r2SCAN+rVV10 predicts that Tl3MnSe4 (I-43m) has a Mn–Se nearest-neighbor distance of 2.27 angstrom and a Tl–Se nearest-neighbor distance of 3.13 angstrom. DFT-r2SCAN gives cubic ScNiRuIn intermetallic (F4̄3m) a 3d orbital population per Sc atom (occupied states) of 1.8, an occupied Sc 3d band centre relative to EF of -2.32 eV, a 3d orbital population per Ni atom (occupied states) of 8.9, an occupied Ni 3d band centre relative to EF of -2.04 eV, a 4d orbital population per Ru atom (occupied states) of 7.6 and an occupied Ru 4d band centre relative to EF of -1.97 eV.